According to DFT-r2SCAN, the (001) surface of CsSO3F (P21/c) (ending in OF over 2 O, from the bulk band edges) has a CBM depth below vacuum of 0.91 eV. At the r2SCAN+rVV10 level, Ba4TiAs4(100) surface (P-43n) (terminated by 2 Ba over 2 As (out of Ba4As2) and Ti, from the bulk band edges) shows a CBM depth below vacuum of 1.25 eV. According to DFT-r2SCAN, the (100) surface of Rb3NaTiO4 (P21/c) (ending in Rb over O, from the bulk band edges) has a CBM depth below vacuum of -0.59 eV. According to DFT-r2SCAN, La2AgF8(110) surface (C2/m) (terminated by F over LaF, from the bulk band edges) has a CBM depth below vacuum of 6.05 eV. According to r2SCAN+rVV10, NbOI2(401) surface (C2) (terminated by I over I, NbO, I and NbO, from the bulk band edges) has a CBM depth below vacuum of 4.69 eV. At the DFT-r2SCAN level, the (11-20) surface of 3R beta-CuSCN (R3m) (ending in CuSCN over CuSCN, from the bulk band edges) shows a CBM depth below vacuum of 2.50 eV. According to r2SCAN+U, the (110) surface of CrGeSbO6 (P42nm) (ending in 3 O over Cr2Ge2Sb2O6, from the bulk band edges) has a CBM depth below vacuum of 5.27 eV. At the r2SCAN+U level, Sr2MnWO6(001) surface (P2_1/c) (terminated by O over 2 Sr, from the bulk band edges) shows a CBM depth below vacuum of 0.93 eV. At the r2SCAN+rVV10 level, ordered Hg0.5Cd0.5Te(11-20) surface (R3m) (terminated by HgCdTe2 over HgCdTe2, from the bulk band edges) shows a CBM depth below vacuum of 5.03 eV. According to DFT-r2SCAN, calcite-type AlBO3(01-12) surface (R-3c) (terminated by half a plane of BO over O, from the bulk band edges) has a CBM depth below vacuum of 2.01 eV. At the DFT-HSE06 level, the (10-10) surface of Sc2(HPO3)3 (P63/m) (ending in H over P, from the bulk band edges) shows a CBM depth below vacuum of 1.53 eV. At the DFT-r2SCAN level, the (110) surface of BiRhS (P213) (ending in S over Rh, from the bulk band edges) shows a CBM depth below vacuum of 4.39 eV. At the DFT-r2SCAN level, the (010) surface of CaB3O5(OH) (Pna21) (ending in OH over O, from the bulk band edges) shows a CBM depth below vacuum of 1.05 eV. At the DFT-HSE06 level, CuTi2O5(510) surface (C2/c) (terminated by 3 O (out of Ti2O4) over 2 Cu, O, Ti2O2 (out of Ti2O4) and Ti2O4, from the bulk band edges) shows a CBM depth below vacuum of 4.45 eV. At the DFT-HSE06 level, AgMoF6(010) surface (P-1) (terminated by F over 2 F, from the bulk band edges) shows a CBM depth below vacuum of 5.53 eV. In the lab, Si (diamond, Fd-3m) shows an electron affinity of 4.05 eV (300 K). According to DFT-r2SCAN, the (011) facet of open-framework Si (Si24) (terminated by Si over Si and Si, from the bulk band edges) has a CBM depth below vacuum of 4.11 eV.